First-principles data

| compound | space group | theory | remark | formation energy [eV/atom] | experimental value |
|---|---|---|---|---|---|
| ordered Na0.5Li0.5CaSb0.25As0.25P0.5 | Pm, No. 6 | DFT-LDA | doubtful: it includes the strain energy of another functional's geometry | -0.89 | - |
| zinc-blende magnesium selenide | - | GGA-PBEsol | - | -1.21 | MgSe (phase not stated): formation enthalpy = -272.9 kJ/mol |
| LuScTe2BrCl | Pmm2 | r2SCAN+D3(BJ) | - | -1.86 | - |
| Cs2PdH2 | I4/mmm, No. 139 | HSE | - | -0.32 | - |
| TiCuAl4 | Amm2, No. 38 | SevenNet-l3i5 (machine-learned potential) | - | -0.28 | - |
| Pd2AgSn | P4/mmm, No. 123 | r²SCAN | - | -0.29 | - |
| TaVSiC3 | P3m1, No. 156 | RPA@PBEsol | doubtful: it includes the strain energy of another functional's geometry | 0.06 | - |
| TaNi6Ga | P4/mmm | r²SCAN | - | -0.34 | - |
| BeZn2CdS4 | P-42m, No. 111 | r²SCAN | - | -0.97 | - |
| KBeAs | P-6m2, No. 187 | vdW-DF2 | - | -0.50 | - |
| YAgOS | R-3m, No. 166 | GGA-PBEsol | - | -2.01 | - |
| ordered K0.75Na0.25Cl | Cmmm, No. 65 | GGA-PBEsol | - | -1.95 | - |
| Pb4CGe3 | P-4m2 | AM05 | - | 0.69 | - |
| Pb2MgSnSe4 | P2/m, No. 10 | r²SCAN | - | -0.76 | - |
| MgCdZn5Te7 | R3m | SCAN+rVV10 | doubtful: it includes the strain energy of another functional's geometry | -0.50 | - |
| ScAu2Sn | I4/mmm, No. 139 | GGA-PBEsol | - | -0.62 | - |
| GaAl2N2P | P21, No. 4 | PET-OMAD-S (machine-learned potential) | - | -0.83 | - |
| Ca4ClF7 | Pm | DFT-LDA | doubtful: it includes the strain energy of another functional's geometry | -3.90 | - |
| TaWRu4Ir2 | C2/m, No. 12 | rVV10 | - | -0.27 | - |
| Sn3SeTe2 | Immm, No. 71 | BLYP | doubtful: it includes the strain energy of another functional's geometry | -0.24 | - |
| Ge2C | I-4m2, No. 119 | HSE | - | 0.56 | - |
| Mg2RhAl3 | P63/mmc, No. 194 | PET-OMat-S (machine-learned potential) | - | -0.44 | - |
| Ti5TaIr2 | P-4m2, No. 115 | AM05 | doubtful: it includes the strain energy of another functional's geometry | -0.56 | - |
| Ag2CuSiS4 | I-4, No. 82 | r2SCAN+SOC | - | -0.44 | - |